Calculations on an In atom (with a share of the trapped electrons; neighbours O at 2.14, 2.19 and 2.23 Å; nearest metal Ga at 2.99 Å; 1.63 Å from the defect) at an O vacancy (charge 0; the missing O was bonded to 1 In and 2 Ga; nearest metals In at 1.6 Å, Ga at 1.8 Å, Ga at 2.1 Å, In at 2.9 Å and In at 3.6 Å) in amorphous 2:3:1 indium-gallium-zinc oxide with HSE06 ΔSCF on r2SCAN geometries (remark: not checked against measurements; a learned potential made the glass) yield an In 3d core-level binding energy shift relative to the In average in the defect-free film of -0.88 eV.

With LAK ΔSCF on r2SCAN geometries, we obtain for an In atom (neighbours O at 2.11, 2.20, 2.21, 2.25 and 2.40 Å; H at 1.85 Å; nearest metal Ga at 3.16 Å; 1.85 Å from the defect) at interstitial H (charge -1; as H on metal; nearest metals In at 1.8 Å, In at 1.9 Å, In at 2.7 Å, In at 3.0 Å and Zn at 3.2 Å) in amorphous 3:2:1 indium-gallium-zinc oxide (remark: not checked against measurements; a learned potential made the glass; usually not the lowest form at this charge; without the cell's charged background, about 0.2 eV higher per unit of positive charge) an In 3d core-level binding energy shift relative to the In average in the defect-free film of -0.18 eV.

With r2SCAN ΔSCF, we obtain for an In atom (neighbours O at 2.14, 2.16, 2.17, 2.22, 2.26 and 2.48 Å; nearest metal Zn at 3.18 Å) in amorphous In-Ga-Zn oxide (In:Ga:Zn = 4:1:1) (defect-free, quenched sample 7) (remark: not checked against measurements; a learned potential made the glass) an In 3d core-level binding energy shift relative to the In average in the defect-free film of 0.61 eV.

Calculations on an In atom (with a share of the trapped electrons; neighbours O at 2.14, 2.19, 2.24 and 2.38 Å; nearest metal Zn at 2.84 Å; 1.81 Å from the defect) at an O vacancy holding one H (charge -1; as H on metal; the missing O was bonded to 2 In and 2 Zn; nearest metals Zn at 1.8 Å, In at 1.8 Å, Zn at 2.3 Å, In at 2.3 Å and Zn at 3.3 Å) in a-InZnO (In:Zn = 2:1) with r2SCAN ΔSCF (remark: not checked against measurements; a learned potential made the glass; the structure isn't a minimum in HSE06; it may ionize in a larger cell; metals trap two of the electrons, and in HSE06 such forms are almost never as stable as charge +1; without the cell's charged background, about 0.2 eV higher per unit of positive charge) yield an In 3d core-level binding energy shift relative to the In average in the defect-free film of -0.53 eV.